Simulation summary

formula	system	theory	remark	soft-mode frequency along the a axis [cm-1]	soft TO mode frequency for E ∥ b [cm-1]	frequency of the c-polarised soft phonon [cm-1]	Δε<sub>soft</sub>/ε<sub>ion</sub> along a	proportion of the ionic dielectric response along b arising from the soft phonon	soft-mode dielectric strength normalised to the sum over all polar phonons (E ∥ c)
rock-salt MgO with 2 B for Mg and 2 N for O in 16 formula units	lowest arrangement found, stress-free, space group Cc, pseudocubic axes a ≤ b ≤ c	GGA-PBEsol	the same calculation in r2SCAN+rVV10 missed its lab check; the rock-salt cell is probably only metastable	353	399	176	0.10	0.21	0.21
perovskite BaZrO3 with 1 Mg for Zr and 2 Nb for Zr in 8 formula units	lowest arrangement found, stress-free, space group P4/m, pseudocubic axes a ≤ b ≤ c	DFT-LDA	the same calculation in r2SCAN+rVV10 missed its lab check	81	81	116	0.12	0.12	0.40
KNbO<sub>3</sub> perovskite	(111) film at -2% biaxial strain, space group R3m, pseudocubic axes a ≤ b ≤ c	GGA-PBEsol	the same calculation in r2SCAN+rVV10 missed its lab check; the cell is polar, so this may be a frozen ferroelectric's response; r2SCAN+rVV10 missed a lab check of how strain shifts anatase's soft mode	181	181	181	0.49	0.49	0.49
SrO/BaO superlattice (rock salt, (111) orientation)	2 and 2 cation planes in turn, stress-free, space group R-3m, pseudocubic axes a ≤ b ≤ c	DFT-LDA	the same calculation in r2SCAN+rVV10 missed its lab check	61	61	61	0.10	0.10	0.10
SrHfO<sub>3</sub> perovskite with 2 Nd on Sr sites and 1 strontium vacancy per 8 f.u.	lowest arrangement found, stress-free, space group Pm, pseudocubic axes a ≤ b ≤ c	r2SCAN+rVV10	this method missed its lab check	91	132	261	0.15	0.10	0.25
8-formula-unit perovskite SrHfO<sub>3</sub> cell containing 1 Mg and 1 W in place of Hf atoms	lowest arrangement found, stress-free, space group P-1, pseudocubic axes a ≤ b ≤ c	DFT-LDA	the same calculation in r2SCAN+rVV10 missed its lab check	144	174	136	0.14	0.17	0.18
Ruddlesden-Popper phase Ba<sub>4</sub>Ti<sub>3</sub>O<sub>10</sub>	(001) film at 0% biaxial strain, space group Fmm2, the ideal Ruddlesden-Popper cell's axes a ≤ b	GGA-PBEsol	the same calculation in r2SCAN+rVV10 missed its lab check; the cell is polar, so this may be a frozen ferroelectric's response; r2SCAN+rVV10 missed a lab check of how strain shifts anatase's soft mode	153	153	116	0.39	0.39	0.16
perovskite KTaO3	(111) film at -2% biaxial strain, space group R-3m, pseudocubic axes a ≤ b ≤ c	r2SCAN+rVV10	this method missed its lab check; r2SCAN+rVV10 missed a lab check of how strain shifts anatase's soft mode; the soft mode is very sensitive to the pseudopotentials	110	110	110	0.38	0.38	0.38
perovskite BaTiO3 with 1 In for Ti and 1 Ta for Ti in 8 formula units	lowest arrangement found, stress-free, space group Cm, pseudocubic axes a ≤ b ≤ c	GGA-PBEsol	the same calculation in r2SCAN+rVV10 missed its lab check; the cell is polar, so this may be a frozen ferroelectric's response	105	105	158	0.10	0.10	0.28
anatase TiO2 with 1 Dy for Ti and 1 Ta for Ti in 16 formula units	lowest arrangement found, stress-free, space group P1, the ideal anatase cell's axes a ≤ b	DFT-LDA	the same calculation in r2SCAN+rVV10 missed its lab check; the cell is polar, so this may be a frozen ferroelectric's response	35	247	320	0.26	0.46	0.26